First-principles data

According to rev-vdW-DF2, the reaction Mo((CH3)3CN)2(N(CH3)2)2* → Mo((CH3)3CN)2(CH3NCH2)(N(CH3)2)* + H* on Mo(110) precovered with 24.0 B per nm² (1.75 nm² cell) (remark: this method missed its lab check on clean surfaces' barriers; the search may have missed a lower arrangement of the layer; the products may have a lower form, or attract) has a reverse Ea relative to isolated adsorbed products of 0.90 eV.

According to r2SCAN on r2SCAN+rVV10 geometries, a C atom (in C9H24HfN3; bonded to 2 H, N and C; one of 3 alike) of the adsorbed product of the step O-H* + Hf(NEtMe)4 → O-Hf(NEtMe)3* + HNEtMe on hydroxylated (0001) slab of hexagonal La2O3 (OH coverage: 10.0 nm⁻²) (coverage = 0.83/nm2) (remark: one of several forms of this termination; the surface is metastable, as it has a lower form; the product may have lower forms; a little less sure, as it converged slowly) has a C Bader charge (core-hole state, incl. hole charge) of -0.72 e and a gain in QTAIM electron population of the adsorbate due to the core hole (exaggerates the charge transfer) of 0.11.

According to HSE, La on Ca's site in CaF2 (Fm-3m) (net spin 1 μB at charge 0 and 0 μB at charge -1, in a metastable form at charge 0) (remark: such values missed their lab check) has a relaxation energy in charge state 0, from the equilibrium geometry of charge state -1 of 1.30 eV, a Huang–Rhys S of the final charge state 0 after a vertical transition at the geometry of charge state -1 of 33, an accepting-mode phonon energy ħΩ for charge state 0, along the 0/-1 configuration coordinate of 31 meV, a relaxation energy in charge state -1, from the equilibrium geometry of charge state 0 of 1.24 eV, a Huang–Rhys S of the final charge state -1 after a vertical transition at the geometry of charge state 0 of 30 and an accepting-mode phonon energy ħΩ for charge state -1, along the 0/-1 configuration coordinate of 32 meV.

According to r2SCAN on HSE06 geometries, a pair made of the O vacancy and a La substitutional on Hf (V_{O}–La_{Hf}) in ordered Hf0.5Zr0.5O2 (Pc) (polar orthorhombic phase, Hf and Zr in alternate (001) planes, charge +2, spin 1/2, on the O site with 2 Hf and 1 Zr at a mean 2.11 Å, about C1 symmetry, nucleus: Zr with 7 O at 2.05 to 2.23 Å, 3.16 Å from the atom with the most spin) (remark: the defect's images may have set the spin's place; the isotropic part is numerically unsure by about 3 MHz; the isotropic part lacks core polarization; in a test radical the isotropic part was over 25% off the all-electron value) has a ⁹¹Zr isotropic hyperfine coupling constant of 3.44 MHz.

According to GGA-PBEsol, the band of the O-H stretch of OH bonded to two Al (the lower in wavenumber of 2 such; one mode per cell) on a-Al2O3 with 7.2 surface OH sites per nm² (lateral cell size 1.1 nm²) (remark: such values missed their lab check in r2SCAN+rVV10; one small patch, and a learned potential made the glass) has a ν̃_harm of 3575 cm⁻¹.

According to r²SCAN, an O atom (neighbours Ga at 1.85 Å (which has 3 O), Ga at 1.85 Å (4 O), In at 2.24 Å (6 O); 2.82 Å from the defect) at interstitial H (charge -1; as H on metal; nearest metals Ga at 1.6 Å, In at 2.0 Å, In at 3.1 Å, In at 3.3 Å and In at 3.4 Å) in amorphous In-Ga-Zn oxide (In:Ga:Zn = 4:1:1) (remark: not checked against measurements; a learned potential made the glass; usually not the lowest form at this charge; includes a lasting rearrangement of the glass; without the cell's charged background, about 0.2 eV higher per unit of positive charge; with the core hole its sign may differ) has an O 1s XPS binding energy shift (initial-state approximation) referenced to the mean of all O sites in the defect-free film of 0.49 eV and an O 1s binding energy shift in the initial-state approximation, relative to the same atom without the defect of 0.24 eV.

At the r2SCAN-D4/SMD//B3LYP-D4 level, the aqueous oxidation of the Si-H bond of SiH2(SiH3)-H (a cluster model of silicon) by H2O2 with HCl (3 additional explicit water molecules, 1 M preassociated etchant, single-step oxidation) (remark: this method missed its lab check) shows an activation free energy at 25 °C (largest rise from the reactants or any earlier minimum) of 88.5 kJ/mol and a log₁₀(k_TST/s⁻¹) per bond (25 °C, [preassociated etchant] = 1 M) of -2.7.

At the RPBE level, a pair made of O in an interstitial position and Sb on a lattice site (O_{i}–Sb_{Ge}) in germanium (at the measured lattice, charge +1, C1 symmetry, local vibrational mode: the highest of 2, an asymmetric Ge-O-Ge stretch) shows a harmonic vibrational frequency (64-site supercell, single k-point) of 762 cm⁻¹.